DFT results

According to r2SCAN meta-GGA, Sb6O13 in Imm2, #44 has a first-neighbor distance r(Sb–O) of 1.92 Å.
At the r2SCAN meta-GGA level, RbPb in I41/acd, #142 shows a shortest Pb–Pb bond length of 3.11 Å and a first-neighbor distance r(Rb–Pb) of 3.87 Å.
According to r2SCAN meta-GGA, La2Al3Ge in P-6m2, #187 has a shortest Al–Al bond length of 2.52 Å, a first-neighbor distance r(Al–Ge) of 2.52 Å and a first-neighbor distance r(La–Al) of 3.37 Å.
At the r2SCAN meta-GGA level, Y3MgRhPt2Zn2 in Amm2, #38 shows a first-neighbor distance r(Rh–Zn) of 2.61 Å, a first-neighbor distance r(Mg–Rh) of 2.66 Å, a first-neighbor distance r(Y–Rh) of 2.71 Å, a first-neighbor distance r(Mg–Pt) of 2.78 Å and a first-neighbor distance r(Y–Pt) of 2.92 Å.
At the r²SCAN+rVV10 level, C14H14N8S4 in P21/c, #14 shows a first-neighbor distance r(H–N) of 1.02 Å, a first-neighbor distance r(C–H) of 1.08 Å, a first-neighbor distance r(C–N) of 1.31 Å, a shortest C–C bond length of 1.38 Å and a first-neighbor distance r(C–S) of 1.68 Å.
At the r²SCAN+U level, Rb3U2NpO9 in P-3m1, #164 shows a first-neighbor distance r(Np–O) of 2.16 Å, a first-neighbor distance r(U–O) of 2.17 Å and a first-neighbor distance r(Rb–O) of 3.06 Å.
According to r2SCAN meta-GGA, Ho9CSb5O4 in P4/n, #85 has a first-neighbor distance r(Ho–O) of 2.19 Å, a first-neighbor distance r(Ho–C) of 2.25 Å and a first-neighbor distance r(Ho–Sb) of 3.07 Å.
According to r2SCAN meta-GGA, Y4Mg in R-3m, #166 has a first-neighbor distance r(Y–Mg) of 3.39 Å and a shortest Y–Y bond length of 3.58 Å.
According to r2SCAN meta-GGA, TiTaNi in Fddd, #70 has a shortest Ni–Ni bond length of 2.42 Å, a first-neighbor distance r(Ti–Ni) of 2.55 Å and a first-neighbor distance r(Ta–Ni) of 2.63 Å.
According to r2SCAN meta-GGA, SrRhAs2 in Cmcm, #63 has a first-neighbor distance r(Rh–As) of 2.44 Å and a first-neighbor distance r(Sr–As) of 3.26 Å.
At the r2SCAN meta-GGA level, CH3NH3PoI3 in Pm shows a first-neighbor distance r(N–H) of 1.02 Å, a first-neighbor distance r(H–C) of 1.09 Å, a first-neighbor distance r(H–I) of 2.72 Å and a first-neighbor distance r(Po–I) of 3.15 Å.
At the r²SCAN+rVV10 level, Ca2PuI6 in C2/m, #12 shows a first-neighbor distance r(Ca–I) of 3.13 Å and a first-neighbor distance r(Pu–I) of 3.20 Å.